Calculated properties

the gas-phase reaction WBr5 + H2 → WHBr4 + HBr; CCSD(T)//PBE0-D3(BJ) (remark: not checked against measurements; spin-orbit coupling is treated only roughly); reaction enthalpy at 298 K: 76.6 kJ/mol
protonolysis reaction InF<sub>3</sub>(g) + HCOOH(g) → In(HCOO)F<sub>2</sub>(g) + HF(g); ωB97M-V//ωB97X-D3(BJ); enthalpy of reaction at 298 K: -63.1 kJ/mol; molar Gibbs energy change on reaction at 100 °C and a pressure of 1 bar: -52.9 kJ/mol; molar Gibbs energy change on reaction at 200 °C and a pressure of 1 bar: -50.1 kJ/mol; molar Gibbs energy change on reaction at 300 °C and a pressure of 1 bar: -47.5 kJ/mol; molar Gibbs energy change on reaction at 400 °C and a pressure of 1 bar: -44.9 kJ/mol
gas-phase reaction SiCl(CH3)3 + Si(OSiH3)3 → Si(CH3)3 + SiCl(OSiH3)3, second reactant: a molecular model of an E′ centre, which is a threefold Si with an unpaired electron; surface modeled: silica; CCSD(T)//ωB97X-D3(BJ) (remark: not checked against measurements); enthalpy of reaction at 298 K: -7.8 kJ/mol
gas-phase reaction SiH3Br → SiH3 + Br; ωB97M-V//PBE0-D3(BJ) (remark: not checked against measurements); reaction enthalpy at 298 K: 381.1 kJ/mol